First-principles data

HSE06+D3 run on CClN (I4mm), at 1.5 GPa finished: theoretical E_gap = 6.63 eV
r²SCAN+rVV10 run on PI5 (P4/nmm) finished: theoretical E_gap = 0.00 eV